Calculated properties

| Crystal | Symmetry | Functional | Ratio of POP to total scattering rate for holes in the pristine crystal at T = 900 K [%] | p-type power factor anisotropy at 900 K (AMSET, best-axis peak over worst-axis value at the same doping) | p-type PF_max (AMSET, best axis, 900 K) [μW/(cm K²)] | p-type conductivity at p = 10¹⁹ cm⁻³ and 900 K (AMSET) [S/cm] | Hole mobility at p = 10¹⁹ cm⁻³ and 900 K (AMSET) [cm2/V·s] |
|---|---|---|---|---|---|---|---|
| monoclinic CdAg2GeTe4 | Pc, #7 | AMSET without the carriers' screening of phonons (r2SCAN's bands fitted to HSE06's, with spin-orbit coupling) | 88 | 1.1 | 17.2 | 34 | 21 |
| orthorhombic Cu2SiO3 | Cmc21, #36 | AMSET without the carriers' screening of phonons (r2SCAN's bands fitted to HSE06's, with spin-orbit coupling) | 94 | 8.9 | 8.5 | 1 | 1 |
| orthorhombic Bi2SeS2 | Pnma, #62 | AMSET without the carriers' screening of phonons (r2SCAN's bands fitted to HSE06's, with spin-orbit coupling) | 94 | 3.9 | 7.4 | 2 | 1 |
| orthorhombic InS | Pnnm, #58 | AMSET without the carriers' screening of phonons (r2SCAN's bands fitted to HSE06's, with spin-orbit coupling) | 93 | 1.8 | 8.5 | 11 | 7 |